Calculated properties

formula, space group, case, method, result
CdHgSeTe, #160, +1% biaxial strain in the (0001) plane, hybrid DFT (HSE06), "calculated direct gap E_g,dir 0.218 eV; energy difference ΔE with respect to the unstrained lattice 1.585 meV atom⁻¹; mean biaxial stress (tension positive) 0.781 GPa"
HgBe4SSe4, #160, -, HSE12s, "calculated direct gap E_g,dir 1.614 eV; m_h* (harmonic average over directions) 0.499 m_e"
2H-MoTe2, P63/mmc, -3% biaxial strain in the (0001) plane, rev-vdW-DF2, energy difference ΔE with respect to the unstrained lattice 23.30 meV atom⁻¹; mean biaxial stress (tension positive) -5.074 GPa
MgZn4SeTe4, #160, -, DFT (r2SCAN), unit-cell parameter a 4.305 angstrom; c-axis length 52.99 angstrom; density 5.127 g/cm3; avg. NN distance r_NN 2.606 angstrom; distance from tellurium to the closest atom in its first coordination shell 2.640 angstrom; maximum first-shell bond length around tellurium 2.796 angstrom
SrCa3Pt, #221, -, DFT (r2SCAN), electron-phonon mass enhancement parameter λ 0.155; electron mean free path at 300 K 16.48 nm
Hg4SSe2Te, #25, -, MACE-MPA-0 (machine-learned potential), K_0 40 GPa
silver gallium oxide, #122, +2.4% uniaxial strain along [110], hybrid DFT (HSE06), mean strain normal to the load axis -1.040 %
Cs2Rb2BeAsP, #160, +1.5% biaxial strain in the (0001) plane, DFT (r2SCAN), energy difference ΔE with respect to the unstrained lattice 1.775 meV atom⁻¹; mean biaxial stress (tension positive) 0.463 GPa
Nb4AuAlC2, #187, -, DFT (r2SCAN), intrinsic resistivity at 300 K 29.6 μΩ-cm
CeSnO4, #123, -, DFT (r2SCAN), "calculated direct gap E_g,dir 1.637 eV"
LuCu2, #227, -, DFT (PBEsol), polarization-averaged intraband plasma energy 5.340 eV; directionally averaged resistivity–mean free path product 8.280 10⁻¹⁶ Ω m²; Voigt-Reuss-Hill Poisson ratio ν_VRH 0.362; polycrystalline longitudinal sound velocity 3.770 km/s; polycrystalline shear wave velocity 1.751 km/s; Debye temperature (elastic) 235.3 K
CrRu2, #65, on the lattice of CrAu2, DFT (PBEsol), DOS within ~0.4 eV of E_F 1.139 states/eV per atom; frequency of the highest optical mode at Γ in the computed cell 206.2 cm-1; highest spin moment of any atom 2.993 μB
Ti4AuIn3, #123, -, DFT (r2SCAN), DOS within ~0.2 eV of E_F 0.802 states/eV per atom
Cs2TeSOF4, Cm, -, DFT (PBEsol), "wavenumber of the lowest-lying optical phonon at the Brillouin zone centre (negative if imaginary) 37.91 cm-1; orientationally averaged electronic relative permittivity ε_r,∞ 2.767; zero-frequency electronic refractive index (directional average) 1.664"
In2S2Te, #160, -, hybrid DFT (HSE06), calculated band gap 0.00 eV
Nb4TiMo, #164, -, DFT (r2SCAN), density 8.244 g/cm3; avg. NN distance r_NN 2.710 angstrom; unit-cell parameter a 4.695 angstrom; c-axis length 5.438 angstrom; Ti-site bond length averaged over the 8 nearest neighbours 2.822 angstrom